Calculated properties

When Hf8 Zr3 (space group R-3m) is calculated with DFT-r2SCAN, the interband imaginary permittivity ε″ at 0.5 eV is 17, the interband imaginary permittivity ε″ at 0.75 eV is 22, the interband imaginary permittivity ε″ at 1 eV is 31, the interband imaginary permittivity ε″ at 1.25 eV is 29, the interband imaginary permittivity ε″ at 1.5 eV is 23 and the interband imaginary permittivity ε″ at 2 eV is 14.
We ran r2SCAN+U on Cl8 Cr1 Na6 (space group I4/mmm) and found that its valence band effective density of states Nv at 300 K is 2.4e+20 cm⁻³, its E(VB) − E(VB−1) in the spin channel of the valence-band maximum is 1.11 eV and its energy separation between the spin-up and spin-down valence-band maxima is 2.56 eV.
When KCu2F5 (space group Imma) is calculated with r2SCAN+U, the minimum Cu–F interatomic distance is 1.87 angstrom and the minimum K–F interatomic distance is 2.71 angstrom.
When Cs1 O5 Os1 Sr2 (space group Immm) is calculated with DFT-r2SCAN, the zz component of the Cs electric-field-gradient tensor in its principal axis system is 20.8 ×10²¹ V/m², the asymmetry parameter of the electric field gradient at Cs is 0.47, the magnitude of the Cs quadrupole coupling constant is 1.73 MHz, the highest pure quadrupole resonance frequency of cesium is 0.362 MHz, the zz component of the Sr electric-field-gradient tensor in its principal axis system is 3.11 ×10²¹ V/m² and the asymmetry parameter of the electric field gradient at Sr is 0.48.
We ran DFT-r2SCAN on Ni1 Po1 (space group P63/mmc) and found that its lightness (L*) is 84, its CIELAB a* (+ red, − green) is -1, its b* value is 20 and its CIELAB chroma is 20.
When Ag1 Pd5 Pt4 (space group P4/mmm) is calculated with DFT-r2SCAN, the ρλ along the worst axis is 14.1 ×10⁻¹⁶ Ω m² and the transport spin polarization is 10 %.
When Al2 Au3 Ba1 (space group Cmcm) is calculated with DFT-r2SCAN, the unscreened Drude ħω_p is 3.52 eV, the minimum Drude plasma frequency over polarization directions is 2.94 eV, the Q_LSP (−ε′/ε″) at 633 nm is 0.14, the solar absorptance of an opaque sample is 41 %, the luminous transmittance T_lum for a 10 nm thin film is 30 % and the width of the hyperbolic region is 0.00 eV.
We ran DFT-r2SCAN on Ba2 Cu1 Ga6 Ru1 (space group R-3m) and found that its ωp is 2.61 eV, its r.m.s. Fermi speed is 3.55 ×10⁵ m/s, its ρλ is 28.9 ×10⁻¹⁶ Ω m², its smallest intraband plasma frequency is 2.33 eV, its maximum plasma frequency is 2.74 eV and its resistivity × MFP along the best axis is 26.0 ×10⁻¹⁶ Ω m².
We ran DFT-r2SCAN on O8 Tl1 V3 (space group P21/m) and found that its n-type DOS effective mass is 3.6 m₀, its 300 K effective density of conduction-band states NC is 1.7e+20 cm⁻³, its spacing of the two lowest CBs is 0.36 eV, its effective mass of holes is 1.9 m₀, its density of states effective mass of holes is 2.2 m₀ and its valence band effective density of states Nv at 300 K is 8e+19 cm⁻³.
We ran DFT-r2SCAN on Al9 Ca1 Mn3 (space group C2/m) and found that its minimum Mn–Al interatomic distance is 2.55 angstrom and its minimum Ca–Al interatomic distance is 3.13 angstrom.
We ran DFT-r2SCAN on Ca1 Cu3 O6 Sr2 (space group P4/mmm) and found that its minimum Cu–O interatomic distance is 1.78 angstrom, its minimum Ca–O interatomic distance is 2.44 angstrom and its minimum Sr–O interatomic distance is 2.66 angstrom.
When Au1 Ba1 La1 Se1 Te2 (space group Cmcm) is calculated with r2SCAN+rVV10, the band center ε_4p − E_VBM of occupied Se states is -2.86 eV.
When MnBr2·4H2O (space group P21/c) is calculated with r2SCAN+U+rVV10, the formation energy is -1.1 eV/atom. Experiment gives MnBr2·4H2O (P21/c) a formation enthalpy of -1575 kJ/mol for MnBr2(H2O)4 (single crystal).
We ran r2SCAN shifted to the HSE06 gap on Gd1 O2 S1 Y1 (space group P3m1) and found that its direct absorption edge (α = 1 μm⁻¹) is 4.62 eV, its calculated E_onset − Eg is 0.50 eV, its direct absorption edge (α = 10 μm⁻¹) is 5.15 eV, its coefficient of direct absorption for 589 nm light is 0.00 per μm and its limiting efficiency of a 0.5-micrometre-thick solar cell based on the direct absorption spectrum is 0.0 %.
We ran DFT-r2SCAN on Au3 Sr2 (space group Immm) and found that its mean Bader charge on strontium atoms is 1.40 e and its mean Bader charge on gold atoms is -0.93 e.
When LaRh2Al3 (space group P6/mmm) is calculated with DFT-r2SCAN, the width of the hyperbolic region is 0.00 eV and the mean ε2 over 800–2500 nm (interband only, no Drude term) is 38.
We ran r2SCAN+U shifted to the HSE06 gap on Ca1 Cr1 Fe1 La1 O6 (space group Pc) and found that its refractive index in the long-wavelength limit is 2.36, its electronic contribution to the dielectric constant is 5.58, its real refractive index (589 nm) is 2.68, its zero-frequency electronic birefringence Δn(0) is 0.126, its birefringence (λ = 589 nm) is 0.204 and its direct absorption edge (α = 1 μm⁻¹) is 2.19 eV.
When Cs2 F6 Rh1 (space group I4/mmm) is calculated with DFT-r2SCAN, the rigidity modulus is 7.1 GPa, the Young's modulus of elasticity is 18.7 GPa, the ν is 0.32, the mass density is 4.38 g/cm^3, the incompressibility K is 17.6 GPa and the universal anisotropy index (5G_V/GR + KV/KR − 6) is 0.00.
We ran DFT-r2SCAN on Cu1 Mg2 Rh2 Sc5 (space group P4/mbm) and found that its ωp is 2.79 eV, its r.m.s. Fermi speed is 2.81 ×10⁵ m/s, its ρλ is 20.0 ×10⁻¹⁶ Ω m², its smallest intraband plasma frequency is 2.24 eV, its maximum plasma frequency is 3.64 eV and its resistivity × MFP along the best axis is 13.3 ×10⁻¹⁶ Ω m².
When Ac1 Na1 Te2 (space group R-3m) is calculated with r2SCAN+rVV10, the electron occupation of the 6d subshell per actinium atom is 1.9, the electron occupation of the 5f subshell per actinium atom is 0.4, the band center ε_5f − E_VBM of occupied Ac states is -1.90 eV, the electron occupation of the 5s subshell per tellurium atom is 1.7, the band center ε_5s − E_VBM of occupied Te states is -9.64 eV and the electron occupation of the 5p subshell per tellurium atom is 4.7.
We ran DFT-r2SCAN on Bi1 Na1 O8 S1 W1 (space group I-4) and found that its in-plane electron effective mass m*ab is 1.1 m₀ and its c-axis electron effective mass is 9.4 m₀.
When C13H14CdCl2N2 (space group P2/c) is calculated with r2SCAN+rVV10, the minimum N–H interatomic distance is 1.02 angstrom, the minimum H–C interatomic distance is 1.08 angstrom, the C–C nearest-neighbor distance is 1.39 angstrom, the minimum N–Cd interatomic distance is 2.32 angstrom and the minimum H–Cl interatomic distance is 2.51 angstrom.
When In2 Sr3 Zn1 (space group Cmmm) is calculated with DFT-r2SCAN, the interband imaginary permittivity ε″ at 0.5 eV is 53, the interband imaginary permittivity ε″ at 0.75 eV is 21, the interband imaginary permittivity ε″ at 1 eV is 15, the interband imaginary permittivity ε″ at 1.25 eV is 17, the interband imaginary permittivity ε″ at 1.5 eV is 15 and the interband imaginary permittivity ε″ at 2 eV is 11.
We ran r2SCAN+rVV10 on CsPuSeF2 (space group Cmcm) and found that its magnetic moment per atom is 1.0 μ_B/atom.